Rb2Se (P-62m) by G0W0@r2SCAN, before the exciton => one-shot GW bandgap before subtracting the exciton binding energy 3.43 eV
Gd₄Fe₉Co₅ (R-3m, no. 166) by PBE => net spin moment 0.10 Bohr magnetons per atom
LiCaUF₈ (I-4, no. 82) by r²SCAN => atomic volume 13.6 Å³ per atom
EuGd2O4 (Cmcm) by PBE => atomic volume 15.4 Å³ per atom
CaPuF5 (P4/mmm) by r²SCAN => calculated direct band gap 0.78 eV
Pb₂InSbO₆ (R3, no. 146) by r2SCAN+rVV10 => net spin moment 0.00 Bohr magnetons per atom
Li₄MgCr₂H₁₂ (C2/m, no. 12) by r²SCAN => E_form -0.20 eV atom⁻¹
Sc₄B₃C₄ (Cmmm, no. 65) by r²SCAN => shear modulus G 52 GPa, elastic modulus 140 GPa
Ta₄Ni₅Si₃ (Amm2, no. 38) by PBE => maximum on-site magnetic moment 0.09 μB, saturation magnetisation μ_0M_s 0.03 T, magnitude of the spin polarization at the Fermi level 2 %, energy advantage of parallel spin alignment over the best alternative arrangement 1 meV per magnetic atom
GaAlSb2 (P-4m2) by r²SCAN => net spin moment 0.00 Bohr magnetons per atom
MgCuZn (Imma) by r²SCAN => net spin moment 0.00 Bohr magnetons per atom
K4Ag(CO3)2F2 (Cmce) by r²SCAN => net spin moment 0.04 Bohr magnetons per atom
Co3Be2P (P212121), no spin by r²SCAN => E_form -0.27 eV atom⁻¹
CsKGe2I6 (R3) by r2SCAN+rVV10 => net spin moment 0.00 Bohr magnetons per atom
MgV2O3 (P63/mcm) by r2SCAN+U => maximum on-site magnetic moment 2.14 μB, saturation magnetisation μ_0M_s 0.00 T, energy advantage of parallel spin alignment over the best alternative arrangement -485 meV per magnetic atom
ZrFe₃CoP₂ (Pmn2₁, no. 31) by r²SCAN => E_form -0.66 eV atom⁻¹